Calculated properties

Within HSE06, a native O interstitial complexed with Si-site Sn in low quartz (silica) (in its lowest form at each charge) (remark: the supercell may bias an open shell's anisotropy; not checked against measurements) is found to have a ΔE_form at ε_vol = -1.5% (hydrostatic), q = +1, EF at VBM of 73 meV, a ΔE_form at ε_vol = +1.5% (hydrostatic), q = +1, EF at VBM of -60 meV, a change in defect formation energy at -2% biaxial strain in the (001) plane for charge state +1, with the Fermi level at the VBM of 195 meV, a change in defect formation energy at +2% biaxial strain in the (001) plane for charge state +1, with the Fermi level at the VBM of -110 meV, a strain-induced shift in formation energy for the lowest-energy defect orientation, uniaxial stress along [100], -1% strain, q = +1, EF = E_VBM of -31 meV and a strain-induced shift in formation energy for the lowest-energy defect orientation, uniaxial stress along [100], +1% strain, q = +1, EF = E_VBM of -67 meV.